{"compound": "GaZr2N(11-20) surface", "space_group": "R3m", "system": "6.4 Å thick film", "method": "r2SCAN+SOC", "near-Fermi-level density of states (DOS, window half-width ≈ 0.2 eV) [states/eV per atom]": 0.682}
{"compound": "CoAuK2O4(010) surface", "space_group": "Amm2", "system": "8.8 Å thick film", "method": "HSE06", "highest spin moment of any atom [μB]": 1.743}
{"compound": "Pd3Mn2(101) surface", "space_group": "I4/mmm", "system": "9.0 Å thick film", "method": "PBEsol", "remark": "not the ground state", "near-Fermi-level density of states (DOS, window half-width ≈ 0.2 eV) [states/eV per atom]": 0.497, "spin polarization around the Fermi energy [%]": -15.75, "highest spin moment of any atom [μB]": 4.185}
{"compound": "Cr7V(100) surface", "space_group": "I4/mmm", "system": "8.0 Å thick film", "method": "r2SCAN", "near-Fermi-level density of states (DOS, window half-width ≈ 0.2 eV) [states/eV per atom]": 0.870}
{"compound": "Cd5ZnBa5", "space_group": "Amm2", "method": "PET-OMat-S (machine-learned potential)", "Voigt–Reuss–Hill shear modulus [GPa]": 6.06, "modulus of elasticity (Hill average) [GPa]": 16.48, "highest Γ-point phonon frequency of the simulation cell [cm-1]": 131.2, "ΔE_mix vs. P-6m2 Ba5Zn6 and P-6m2 Ba5Cd6 [meV atom⁻¹]": 2.570, "Poisson's ratio (Voigt–Reuss–Hill average)": 0.360, "longitudinal sound speed in the polycrystalline material [km/s]": 2.262}
{"compound": "Mg2Ni3As", "space_group": "R-3m", "system": "Zn substituting for Ni, 1 in 12", "method": "HSE06", "remark": "doubtful: it includes the strain energy of another functional's geometry", "substitution energy [eV]": 0.64}
{"compound": "La3Te2S", "space_group": "P-3m1", "method": "PBEsol", "near-Fermi-level density of states (DOS, window half-width ≈ 0.2 eV) [states/eV per atom]": 0.658, "Voigt–Reuss–Hill shear modulus [GPa]": 29.98, "modulus of elasticity (Hill average) [GPa]": 78.52, "C11 [GPa]": 107.0, "C12 [GPa]": 36.53, "C13 [GPa]": 61.15}
{"compound": "AlNb3C2N2", "space_group": "P3m1", "system": "neutral Nb vacancy (next to 4 C), calculated in a cell of 32 atoms", "method": "LAK", "near-Fermi-level density of states (DOS, window half-width ≈ 0.4 eV) [states/eV per atom]": 0.381}